Relaxed structures from a DFT study of B on Si's site at the perfect screw dislocation in SiC (F-43m)

They can include metastable forms and reference structures, such as a clean host or a free molecule. Learned potentials proposed many of the starting structures, and made any amorphous part.

The defect in the dipole's cell (BC288Si287, charge -1), relaxed in r2SCAN:
576
Lattice="16.3671 -15.1168 1.5399 15.8743 15.1168 -1.5401 0 0 12.3218" pbc="T T T"
Si 23.145 7.869 -0.75
C 10.645 7.189 -0.565
C 21.352 7.275 -0.594
Si 10.647 5.307 -0.517
Si 12.431 7.829 -0.466
Si 19.546 10.422 -0.461
C 14.235 4.709 -0.38
C 19.576 4.762 -0.44
Si 16.009 5.364 -0.381
C 15.996 7.247 -0.421
Si 17.771 7.889 -0.445
C 12.421 9.714 -0.433
C 17.768 9.779 -0.399
Si 14.198 10.357 -0.37
Si 14.264 2.827 -0.271
C 14.175 12.247 -0.253
Si 15.936 12.905 -0.224
C 10.923 -0.392 0.049
Si 31.343 0.301 0.016
Si 23.101 0.418 -0.031
C 15.881 14.794 -0.028
Si 4.421 0.367 0.067
C 19.77 -2.808 0.313
Si 10.876 -2.28 0.296
C 4.374 2.249 0.298
Si 27.688 2.778 0.323
Si 21.545 -2.157 0.37
C 25.907 2.116 0.412
C 9.127 -2.991 0.523
Si 6.147 2.869 0.504
Si 9.091 -4.819 0.601
C 6.143 4.756 0.584
C 23.403 -5.345 0.67
Si 24.058 5.345 0.693
C 24.06 7.232 0.737
C 7.282 -5.363 0.84
Si 7.94 5.34 0.818
C 7.945 7.229 0.774
Si 25.192 -4.746 0.912
C 22.256 4.785 0.921
Si 9.743 7.827 0.931
C 25.169 -2.821 0.992
Si 22.254 2.925 0.998
Si 20.455 7.906 0.987
C 20.458 9.798 1.034
Si 5.419 -2.138 1.143
C 8.271 -0.462 1.122
C 9.805 2.144 1.077
C 11.553 4.684 1.07
Si 13.334 5.329 1.136
Si 18.68 5.386 1.111
C 13.323 7.213 1.098
C 18.674 7.272 1.084
Si 15.102 7.859 1.133
Si 11.524 10.339 1.094
C 3.649 -2.8 1.2
Si 26.96 -2.256 1.213
C 20.49 2.252 1.214
Si 11.578 2.798 1.18
C 16.905 4.741 1.174
C 15.09 9.746 1.168
Si 16.864 10.393 1.169
C 15.164 2.195 1.308
Si 16.928 2.857 1.283
C 16.837 12.282 1.283
C 26.854 -0.378 1.457
C 18.749 -0.289 1.537
Si 1.752 0.337 1.548
Si 9.948 0.267 1.463
Si 15.225 0.312 1.512
Si 28.658 0.274 1.543
Si 20.485 0.363 1.452
C 5.317 -0.256 1.576
C 13.473 -0.35 1.558
C 15.411 -12.925 1.747
Si 13.518 -2.234 1.748
Si 17.176 -12.269 1.77
C 17.082 -2.832 1.769
Si 18.848 -2.172 1.786
C 28.603 2.159 1.808
Si 3.475 2.875 1.84
C 17.155 -10.38 1.877
Si 13.574 -9.796 1.915
Si 18.931 -9.734 1.94
Si 15.345 -7.257 1.919
C 15.335 -5.37 1.883
Si 17.111 -4.718 1.882
C 11.754 -2.888 1.853
C 11.792 -10.443 1.98
C 13.566 -7.906 1.954
C 18.927 -7.845 1.967
C 20.707 -5.317 2.018
Si 11.762 -4.773 1.958
Si 8.179 -2.25 2.01
Si 9.98 -7.287 2.12
Si 20.712 -7.207 2.065
C 9.984 -5.408 2.12
Si 22.501 -4.696 2.148
C 22.507 -2.794 2.054
Si 6.997 0.445 2.106
C 7.053 2.309 2.097
Si 24.979 2.802 2.096
C 24.979 4.694 2.16
Si 23.149 7.878 2.333
Si 6.373 -4.697 2.444
C 8.86 4.698 2.431
C 26.108 -5.41 2.471
C 6.385 -2.794 2.538
Si 23.119 0.444 2.486
C 23.173 2.308 2.494
Si 8.861 2.806 2.496
Si 21.356 5.395 2.504
C 10.64 7.206 2.518
C 21.356 7.278 2.495
Si 24.305 -2.252 2.582
C 19.578 4.764 2.645
Si 10.649 5.317 2.567
Si 12.429 7.834 2.626
Si 17.77 7.887 2.648
C 12.414 9.722 2.649
Si 19.544 10.417 2.621
C 27.877 -2.891 2.739
C 14.231 4.704 2.702
Si 16.007 5.362 2.711
C 15.995 7.244 2.685
C 17.767 9.776 2.683
Si 14.193 10.361 2.723
Si 2.726 -2.178 2.807
Si 29.643 -2.242 2.843
C 12.481 2.161 2.784
C 17.827 2.233 2.846
Si 14.256 2.82 2.812
Si 19.592 2.882 2.753
C 14.165 12.252 2.829
Si 15.93 12.906 2.862
C 29.595 -0.354 3.033
C 21.438 -0.256 3.017
Si 12.535 0.282 3.047
Si 17.871 0.347 3.045
C 10.732 -0.375 3.135
C 2.63 -0.293 3.056
C 16.126 -0.318 3.081
Si 26.071 0.263 3.129
Si 31.347 0.304 3.079
Si 4.365 0.359 3.14
C 15.867 14.796 3.056
C 18.076 -12.891 3.289
Si 14.502 -12.304 3.32
C 14.419 -2.864 3.304
Si 16.182 -2.203 3.274
C 14.477 -10.413 3.43
Si 16.254 -9.762 3.426
C 18.016 -5.337 3.449
Si 14.438 -4.749 3.415
C 19.77 -2.798 3.392
Si 10.833 -2.251 3.377
Si 21.544 -2.136 3.448
C 4.372 2.251 3.379
Si 27.698 2.792 3.413
C 19.828 -10.357 3.488
C 16.245 -7.874 3.46
Si 12.668 -7.285 3.512
Si 18.025 -7.226 3.49
C 12.665 -5.4 3.483
Si 19.797 -4.69 3.512
C 24.393 -0.463 3.47
C 25.926 2.143 3.515
Si 10.892 -9.809 3.567
Si 21.609 -9.726 3.629
C 10.888 -7.926 3.614
C 21.609 -7.844 3.639
C 9.045 -2.82 3.6
Si 6.137 2.925 3.595
Si 9.062 -4.744 3.678
C 6.14 4.785 3.672
Si 23.405 -7.247 3.8
C 23.407 -5.363 3.751
Si 24.055 5.34 3.773
C 24.06 7.229 3.814
C 7.278 -5.346 3.922
Si 7.946 5.347 3.902
C 7.949 7.233 3.859
Si 25.221 -4.822 3.992
C 22.262 4.755 4.007
Si 9.751 7.828 4.037
C 25.25 -2.993 4.069
Si 22.266 2.87 4.087
C 11.548 4.675 4.15
Si 20.443 7.904 4.074
C 20.45 9.79 4.118
Si 5.421 -2.159 4.222
C 9.787 2.118 4.179
Si 13.334 5.328 4.221
Si 18.673 5.389 4.196
C 13.322 7.212 4.177
C 18.662 7.271 4.176
C 15.09 9.745 4.247
Si 11.525 10.332 4.192
C 3.649 -2.81 4.279
Si 27.002 -2.286 4.296
C 20.493 2.25 4.295
Si 11.569 2.785 4.268
C 16.899 4.751 4.266
Si 15.105 7.856 4.26
Si 16.862 10.391 4.253
C 15.163 2.197 4.386
Si 16.925 2.866 4.367
C 16.84 12.284 4.361
C 27.045 -0.395 4.542
Si 20.542 0.371 4.525
C 13.472 -0.352 4.607
C 5.26 -0.29 4.633
C 18.78 -0.283 4.613
Si 1.749 0.337 4.64
Si 15.221 0.312 4.575
Si 28.742 0.271 4.63
Si 6.98 0.418 4.623
Si 9.902 0.243 4.721
C 15.411 -12.924 4.824
Si 17.177 -12.269 4.849
Si 13.514 -2.236 4.817
C 11.75 -2.894 4.91
C 17.086 -2.829 4.852
Si 18.854 -2.167 4.867
C 28.622 2.159 4.889
Si 3.474 2.875 4.924
C 17.155 -10.381 4.957
Si 13.577 -9.791 4.998
Si 18.931 -9.735 5.02
C 13.568 -7.903 5.037
C 18.924 -7.849 5.047
Si 15.346 -7.255 5.001
C 15.337 -5.368 4.966
Si 11.76 -4.777 5.026
Si 17.113 -4.716 4.964
C 11.799 -10.435 5.065
Si 20.708 -7.214 5.144
C 20.7 -5.327 5.096
C 22.488 -2.822 5.112
C 24.385 -0.472 5.146
Si 9.979 -7.29 5.182
C 9.981 -5.409 5.17
Si 22.49 -4.71 5.221
C 7.044 2.241 5.156
Si 24.96 2.797 5.178
C 24.969 4.692 5.242
Si 8.172 -2.301 5.267
Si 23.147 7.869 5.413
Si 6.361 -4.712 5.533
Si 24.298 -2.303 5.486
C 8.854 4.692 5.51
C 26.107 -5.409 5.584
C 6.366 -2.823 5.641
C 8.264 -0.471 5.607
C 23.163 2.241 5.597
Si 8.843 2.801 5.575
Si 10.653 5.312 5.65
Si 21.354 5.396 5.574
C 10.66 7.19 5.603
C 21.356 7.275 5.57
C 19.579 4.76 5.723
Si 12.468 7.826 5.731
Si 17.73 7.887 5.745
C 12.422 9.713 5.729
Si 19.539 10.419 5.703
C 27.874 -2.899 5.844
Si 19.591 2.879 5.83
C 14.236 4.711 5.783
Si 15.997 5.405 5.807
C 15.943 7.283 5.849
C 17.767 9.777 5.765
Si 14.212 10.322 5.826
Si 29.642 -2.256 5.944
Si 2.73 -2.174 5.887
C 12.501 2.167 5.865
C 17.826 2.229 5.924
Si 14.264 2.834 5.892
C 14.178 12.23 5.915
Si 15.934 12.897 5.943
Si 26.024 0.238 6.032
C 29.595 -0.362 6.149
C 2.66 -0.287 6.14
C 21.38 -0.29 6.121
Si 12.618 0.285 6.125
Si 17.868 0.345 6.114
Si 23.101 0.418 6.13
C 15.881 14.79 6.134
C 10.923 -0.391 6.21
C 16.113 -0.317 6.157
Si 31.343 0.3 6.18
Si 4.421 0.368 6.229
C 18.074 -12.891 6.371
Si 14.51 -12.299 6.402
C 14.41 -2.86 6.384
Si 16.176 -2.202 6.352
C 14.482 -10.411 6.511
Si 16.257 -9.761 6.507
C 16.246 -7.874 6.54
C 18.015 -5.34 6.53
Si 14.433 -4.747 6.495
C 19.77 -2.809 6.474
Si 10.876 -2.279 6.457
Si 21.545 -2.157 6.531
C 4.374 2.249 6.458
Si 27.688 2.778 6.484
C 19.828 -10.355 6.57
Si 10.886 -9.806 6.647
Si 12.664 -7.281 6.593
Si 18.025 -7.227 6.571
C 12.657 -5.394 6.564
Si 19.796 -4.696 6.593
C 25.907 2.116 6.573
Si 21.609 -9.718 6.719
C 10.88 -7.914 6.695
C 21.61 -7.836 6.723
C 9.127 -2.99 6.684
Si 6.148 2.87 6.665
C 6.144 4.756 6.744
C 23.402 -5.345 6.831
Si 9.091 -4.819 6.762
Si 23.408 -7.238 6.882
Si 24.059 5.345 6.854
C 7.948 7.23 6.935
C 24.063 7.232 6.898
C 7.282 -5.363 7.001
Si 7.943 5.342 6.978
Si 25.191 -4.746 7.076
C 22.258 4.784 7.082
Si 9.751 7.827 7.092
Si 20.45 7.905 7.148
C 25.168 -2.821 7.153
C 9.81 2.15 7.238
Si 22.255 2.924 7.159
C 11.567 4.698 7.23
C 18.676 7.271 7.245
C 20.457 9.797 7.195
Si 5.417 -2.139 7.306
C 8.272 -0.46 7.283
Si 11.585 2.81 7.34
C 16.907 4.74 7.335
Si 13.358 5.374 7.297
Si 18.676 5.389 7.272
C 13.433 7.253 7.263
B 15.104 7.861 7.295
C 15.092 9.627 7.326
Si 11.527 10.336 7.254
Si 16.83 10.355 7.33
C 3.647 -2.802 7.362
Si 26.96 -2.257 7.377
C 20.492 2.251 7.375
Si 16.927 2.862 7.444
C 16.829 12.265 7.444
C 15.164 2.197 7.468
C 26.853 -0.378 7.618
Si 9.949 0.271 7.623
Si 20.485 0.362 7.613
C 5.317 -0.256 7.737
C 13.473 -0.349 7.719
C 18.75 -0.291 7.697
Si 1.751 0.334 7.71
Si 15.225 0.314 7.673
Si 28.658 0.273 7.707
C 15.411 -12.926 7.908
Si 17.177 -12.269 7.932
C 17.083 -2.832 7.93
Si 13.518 -2.233 7.909
Si 18.848 -2.173 7.946
C 17.155 -10.38 8.039
C 15.335 -5.37 8.044
Si 17.111 -4.718 8.043
C 11.754 -2.888 8.013
C 28.602 2.158 7.969
Si 3.475 2.874 8.001
C 11.792 -10.444 8.141
Si 13.574 -9.796 8.076
Si 18.931 -9.734 8.101
C 13.566 -7.907 8.115
C 18.926 -7.845 8.128
Si 15.345 -7.257 8.08
Si 11.762 -4.772 8.118
Si 20.711 -7.207 8.226
C 20.706 -5.316 8.179
C 22.507 -2.793 8.214
Si 8.179 -2.249 8.171
Si 9.981 -7.287 8.281
C 9.984 -5.408 8.281
Si 22.501 -4.696 8.309
Si 6.997 0.446 8.267
C 7.054 2.31 8.257
Si 24.98 2.803 8.257
C 24.979 4.694 8.321
Si 23.149 7.878 8.493
C 26.108 -5.409 8.631
Si 6.371 -4.698 8.605
Si 23.119 0.444 8.647
C 8.863 4.7 8.591
C 6.384 -2.795 8.699
Si 24.305 -2.251 8.743
C 23.174 2.308 8.656
Si 8.863 2.809 8.656
Si 10.656 5.323 8.721
Si 21.357 5.395 8.663
C 10.656 7.209 8.671
C 15.944 7.28 8.738
C 21.359 7.277 8.653
C 19.58 4.762 8.804
Si 15.995 5.4 8.844
Si 12.467 7.834 8.753
Si 17.73 7.884 8.782
C 12.416 9.721 8.808
C 17.767 9.773 8.842
Si 14.208 10.328 8.847
Si 19.538 10.413 8.779
C 27.877 -2.892 8.9
C 12.483 2.163 8.944
Si 19.593 2.881 8.912
C 14.232 4.706 8.861
Si 2.717 -2.189 8.968
Si 29.646 -2.25 9.004
C 17.829 2.229 9.004
Si 14.257 2.827 8.97
C 14.169 12.238 8.983
Si 15.928 12.899 9.017
C 29.596 -0.356 9.195
C 2.627 -0.299 9.217
C 16.127 -0.319 9.241
C 21.438 -0.256 9.178
Si 12.535 0.284 9.207
Si 17.872 0.346 9.205
Si 31.347 0.301 9.24
C 15.867 14.793 9.217
C 10.732 -0.374 9.295
Si 26.07 0.263 9.289
Si 4.362 0.356 9.301
Si 16.182 -2.203 9.435
C 18.076 -12.893 9.45
Si 14.502 -12.304 9.482
C 14.419 -2.864 9.465
Si 10.833 -2.25 9.537
C 4.371 2.249 9.539
C 14.477 -10.414 9.592
C 19.828 -10.357 9.649
Si 16.254 -9.763 9.588
C 16.245 -7.874 9.621
C 12.665 -5.4 9.644
C 18.016 -5.337 9.61
Si 14.438 -4.749 9.576
C 19.77 -2.798 9.553
Si 21.544 -2.136 9.609
C 24.392 -0.462 9.631
Si 27.698 2.793 9.574
Si 10.892 -9.809 9.728
Si 12.668 -7.285 9.673
Si 18.025 -7.226 9.651
Si 19.797 -4.69 9.673
C 25.926 2.143 9.676
Si 21.61 -9.726 9.789
C 10.888 -7.926 9.775
C 21.609 -7.844 9.799
Si 9.062 -4.743 9.839
C 9.045 -2.82 9.76
Si 6.137 2.924 9.755
C 6.14 4.785 9.832
C 23.406 -5.363 9.912
Si 24.055 5.34 9.933
Si 23.405 -7.247 9.959
C 7.951 7.233 10.016
C 24.06 7.229 9.975
C 7.278 -5.346 10.082
Si 7.946 5.347 10.059
Si 25.221 -4.821 10.151
C 25.249 -2.992 10.229
Si 22.266 2.87 10.248
C 22.262 4.756 10.168
Si 9.753 7.829 10.184
Si 20.442 7.904 10.223
C 9.786 2.118 10.34
C 11.548 4.675 10.31
Si 18.673 5.388 10.349
C 13.322 7.211 10.335
C 18.66 7.27 10.315
Si 15.105 7.856 10.325
C 20.45 9.79 10.276
Si 11.526 10.334 10.342
C 3.648 -2.813 10.44
Si 5.419 -2.161 10.383
Si 11.568 2.785 10.427
C 16.9 4.749 10.405
Si 13.333 5.328 10.371
C 15.091 9.745 10.406
Si 16.863 10.391 10.403
Si 27.002 -2.286 10.455
C 15.163 2.196 10.545
C 20.494 2.25 10.455
Si 16.925 2.864 10.517
C 16.84 12.284 10.521
C 27.045 -0.394 10.703
Si 15.221 0.312 10.734
Si 20.543 0.371 10.686
C 13.472 -0.352 10.767
C 5.258 -0.292 10.794
C 18.78 -0.284 10.774
Si 1.747 0.334 10.8
Si 28.741 0.272 10.788
Si 6.978 0.417 10.783
Si 9.901 0.244 10.881
C 15.411 -12.925 10.985
Si 17.177 -12.27 11.01
C 17.086 -2.829 11.013
Si 13.514 -2.236 10.977
Si 18.854 -2.167 11.028
C 28.621 2.16 11.049
C 17.155 -10.382 11.118
C 15.337 -5.368 11.126
Si 17.113 -4.716 11.125
C 11.75 -2.894 11.07
Si 3.474 2.874 11.084
C 11.799 -10.434 11.225
Si 13.577 -9.791 11.159
Si 18.931 -9.736 11.181
C 13.568 -7.903 11.198
C 18.924 -7.849 11.208
Si 15.346 -7.255 11.162
Si 11.76 -4.777 11.186
Si 9.979 -7.29 11.343
Si 20.709 -7.214 11.304
C 9.981 -5.409 11.33
C 20.7 -5.327 11.257
C 22.488 -2.822 11.273
C 24.385 -0.472 11.306
C 7.042 2.24 11.316
Si 24.96 2.797 11.339
Si 22.491 -4.71 11.381
Si 8.172 -2.301 11.428
C 24.969 4.692 11.403
Si 24.298 -2.303 11.647
C 26.107 -5.409 11.742
Si 6.361 -4.712 11.692
Si 8.84 2.799 11.735
C 8.85 4.691 11.671
Si 21.353 5.396 11.734
C 6.365 -2.823 11.801
C 8.263 -0.471 11.768
C 23.163 2.241 11.758
C 27.874 -2.898 12.003
Si 2.73 -2.174 12.046
C 12.499 2.165 12.026
Si 19.591 2.879 11.989
Si 29.642 -2.253 12.09
C 17.824 2.231 12.081
Si 26.024 0.239 12.192
C 29.595 -0.36 12.306
C 2.66 -0.287 12.301
C 16.112 -0.318 12.317
C 21.38 -0.29 12.282
Si 12.617 0.282 12.285
Si 17.868 0.346 12.274
C 18.074 -12.892 12.531
C 14.41 -2.86 12.545
Si 16.176 -2.202 12.513
Si 14.51 -12.299 12.563
C 14.482 -10.411 12.672
C 19.828 -10.356 12.731
Si 16.257 -9.761 12.668
C 16.247 -7.874 12.701
Si 18.026 -7.227 12.731
C 12.657 -5.394 12.725
C 18.015 -5.34 12.691
Si 14.433 -4.747 12.656
Si 10.885 -9.806 12.808
Si 12.664 -7.281 12.754
Si 19.796 -4.696 12.754
Si 21.609 -9.719 12.88
C 10.879 -7.914 12.856
C 21.611 -7.836 12.883
Si 23.409 -7.238 13.04
